Calculated properties

When Al on C's site in 4H-SiC [P63mc] (4H polytype, hexagonal (h) C site, charge +1, 2 unpaired electrons, no free-carrier scattering, averaged over directions) is calculated with HSE06 (partly with r2SCAN force constants) + T-matrix and Boltzmann transport (remark: the same calculation in r2SCAN missed its lab check on dopants that give free carriers; the defect's scattering is probably a little low; leaves out scattering by the defect's spin or reorientation; from a small supercell, whose images affect the defect strongly), the threshold defect concentration (lowering the lattice thermal conductivity at 300 K by 10%) is 1.8e+18 cm⁻³ and the threshold defect concentration (lowering the lattice thermal conductivity at 300 K by 50%) is 3.8e+19 cm⁻³.